First-principles data

When an indium dopant on an aluminum site (site 2 of 3) in orthorhombic Sr2AuAg3Al4 intermetallic [C222, no. 21] (site fraction 1/12) is calculated with r2SCAN, the substitution energy is -0.2 eV.